When tetragonal Nb$_4$O$_5$ in No. 137 (-1.6% isotropic strain within the (110) plane) is calculated with DFT-r2SCAN, the density of states within about 0.4 eV of the Fermi level is 0.269 states/eV per atom, the energy relative to the unstrained cell is 9.181 meV/atom and the mean in-plane stress, positive in tension is -7.639 GPa.

When monoclinic Mg$_4$Ag$_2$Au$_4$InHg in No. 10 is calculated with TM, the density of states within about 0.4 eV of the Fermi level is 0.257 states/eV per atom.

We ran DFT-r2SCAN on tetragonal Li$_3$MgW$_2$Pd$_{18}$ in No. 107 and found that its density of states within about 0.4 eV of the Fermi level is 0.744 states/eV per atom.

When trigonal Mo$_4$TiSSe$_9$ in No. 156 is calculated with DFT-PBEsol, the density of states within about 0.4 eV of the Fermi level is 0.539 states/eV per atom.